DFT results

* the reaction RhCl(PF3)2* → RhCl(PF3)* + PF3* on Rh(211) precovered with 5.6 Cl per nm², 1.78 nm² cell: harmonic transition-state theory on RPBE//rev-vdW-DF2 (remark: a bond is so stretched that an adsorbate may be little more than its pieces; an adsorbed state may be short-lived; it may split as it lands; may be too fast, as any rise to the separated fragments isn't counted) log10 of the rate constant of the forward reaction in s⁻¹ at 200 °C 11.6, log10 of the rate constant of the forward reaction in s⁻¹ at 300 °C 11.7, log10 of the rate constant of the forward reaction in s⁻¹ at 400 °C 11.7
* fluorinated (-111) surface of monoclinic HfO2 with 18.3 F atoms per nm², surface F atom (bonded to Hf, and to Hf of the adsorbate; level with the adsorbate-free surface's top heavy atom; one of 2 alike) beside intact adsorbed HfI4, adsorbate coverage of 0.76 per nm²: HSE06 ΔSCF on r2SCAN+rVV10 geometries (remark: its lab check passed, but had no case like this; the surface is metastable, as it has a lower form; at best metastable, as a reacted form is lower; a bond of the surface opens) F 1s core-level binding energy (CLBE, from the surface's pre-adsorption vacuum level, aligned to one measured peak) 692.06 eV
* surface-bound atomic phosphorus on molybdenum (100), P areal density 1.3 nm⁻², minimum-energy site: rev-vdW-DF2 ν_min(P) (lowest of 3 modes, fixed host) 280 cm⁻¹, P vibrational frequency (second highest of three modes, frozen lattice) 282 cm⁻¹, frequency ν of the stiffest of the three localized P modes with the host held fixed 288 cm⁻¹
* TiN(100) (clean surface), C atom (in C2H6N; bonded to 3 H and N; C-N 1.45 Å) of the adsorbed product of the step Hf(NMe2)3* → Hf(NMe2)2* + NMe2* (earlier: Hf(NMe2)4 dissociates at its bond to NMe2), adsorbate coverage of 0.86 per nm²: PBEsol ΔSCF on r2SCAN+rVV10 geometries (remark: not checked against measurements; the program warned about the relaxation's electronic state; the product may have lower forms; the hole is probably overscreened in this small cell) core-level C 1s binding-energy shift (relative to C bonded to 3 H and N in gaseous Hf(NMe2)4, a mean over 8 such atoms, after adding the adsorbate-free surface's work function) -2.76 eV
* interstitial hydrogen close to the interface of a-Al2O3 on 1L MoS2, 0.4 Å into the monolayer MoS2 from interface 2, bonded to 1 S at charge +1, bonded to 1 S at charge -1: TASK (remark: one site in one model; the same calculation in HSE06 missed its lab check) Fermi level at the +1/0 charge-state crossover, relative to the monolayer MoS2 VBM 1.56 eV, Fermi level at the 0/-1 charge-state crossover, relative to the monolayer MoS2 VBM 1.69 eV
* RhAl (Pm-3m), stretched along [110], otherwise unconstrained: r2SCAN (remark: past the first instability in r2SCAN) E_strain at tensile strain ε = 10% 104.3 meV per atom, E_strain at tensile strain ε = 12.5% 154.5 meV per atom, E_strain at tensile strain ε = 15% 210.8 meV per atom, E_strain at tensile strain ε = 17.5% 271.3 meV per atom, E_strain at tensile strain ε = 20% 334.7 meV per atom, E_strain at tensile strain ε = 22.5% 399.7 meV per atom
* O vacancy decorated with 2 H atoms in the interfacial region of SiO2 on the polar faces of GaN, amorphous SiO2 on GaN(0001) (Ga face), interface no. 1, 2.5 Å from the interface into the SiO2: r2SCAN (remark: one site in one model; shallow levels aren't counted; the passivant doesn't stay bonded at the defect; the defect moves or rebonds away from this site) stable charge state at the VBM of GaN 4 e, equilibrium charge state with E_F at the conduction band edge of GaN 0.00 e
* a free-standing (101) film of 6 cation layers cut from tetragonal (P42/nmc) ZrO2, indexed on a 3.6 × 3.6 × 5.2 Å cell, bare, doped with 1 Mg for Zr and 1 O vacancy per 45 Å² cell, dopants in the outermost cation layer: PBEsol on r2SCAN+rVV10 geometries (remark: the same calculation in r2SCAN+rVV10 missed its lab check; the doped film is only metastable with the dopants in the middle; includes a rearrangement of a face with the dopants in the middle) E_seg relative to the middle of the film (negative means favorable) -0.969 eV per Mg
* pre-reactive complex of the gas-phase protonolysis reaction WO2Cl2 + CH3CH(CH3)OH -> WO2(CH3CH(CH3)O)Cl + HCl, spin singlet: r2SCAN-D4//ωB97X-D3(BJ) (remark: not checked against measurements) enthalpy relative to the separated reactants at 298 K -57.9 kJ mol⁻¹
* Hf0.5Zr0.5O2 in the tetragonal P42/nmc phase with 9.38% scandium and 9.38% phosphorus substitution on the cation sublattice, zero external stress, random alloy modelled by one Hf13Zr13Sc3P3O64 SQS: HSE06 on r2SCAN+rVV10 geometries (remark: the same calculation in r2SCAN+rVV10 missed its lab check; the tetragonal cell is distorted, and is tetragonal only on average) energy relative to the polar o-phase (Pca2_1) -140.6 meV per formula unit
* B1 MgO, Ge on the Mg site (Ge_Mg), total magnetic moment 0 μB for q = +2 and 1 μB for q = +1: DD-r2SCAN + one-dimensional multiphonon theory with HSE06 coupling (remark: one charge is never the lowest (negative U); from an extrapolated curve; near or past the s-wave limit, so it only shows fast capture; such values missed their lab check badly, and real capture can be far faster) σ_n(T = 300 K) for direct multiphonon capture of an electron at a defect of charge +2 3.4e-12 cm²
* CH3CHO on the (111) surface of platinum: r2SCAN+rVV10//rev-vdW-DF2 (remark: the same calculation in rev-vdW-DF2 missed its lab check on binding energies) harmonic Gibbs free energy of adsorption at 10 Pa and 200 °C 0.45 eV, harmonic Gibbs free energy of adsorption at 10 Pa and 300 °C 0.72 eV, harmonic Gibbs free energy of adsorption at 10 Pa and 400 °C 1.00 eV
* solid Al(hmds)2(C7H13N)H (C7H13N has SMILES C1CN2CCC1CC2), hypothetical molecular crystal built by substitution into the Ga analogue's structure, P-1, 2 f.u. per primitive cell: rev-vdW-DF2 ρ_calc 1.085 g cm⁻³, Γ-point frequency of the lowest optical branch 23 cm⁻¹
* the gas-phase dissociative ionization e⁻ + Co(CO)2(NO)(py) → Co(CO)2(py) + NO⁺ + 2 e⁻, py: pyridine: r2SCAN-D4//ωB97X-D3(BJ) (remark: not checked against measurements) 0 K thermochemical limit for the reaction 12.10 eV
* bare (-111) surface of monoclinic ZrO2, surface Zr atom (bonded to 6 O and H; 0.9 Å below the adsorbate-free surface's top heavy atom) beside intact adsorbed SiH2(NEt2)2, adsorbate coverage of 0.75 per nm²: HSE06 ΔSCF on r2SCAN+rVV10 geometries (remark: its lab check passed, but had no case like this; less sure for a transition metal in a compound) ΔE_B(Zr 3d5/2) relative to the substrate line -0.32 eV
* rutile GeO2 (P42/mnm), Y on Ge's site, charge +1, spin 1, about C2v symmetry, nucleus: Ge with 6 O at 1.88 to 1.92 Å, 4.3 Å from the atom with the most spin, mean of 4 alike: DD-PBE0 on HSE06 geometries (remark: the isotropic part lacks core polarization) isotropic component of the germanium-73 hyperfine tensor 0.60 MHz, ⁷³Ge anisotropic hf coupling A_aniso (A∥ = A_iso + 2A_aniso) -0.06 MHz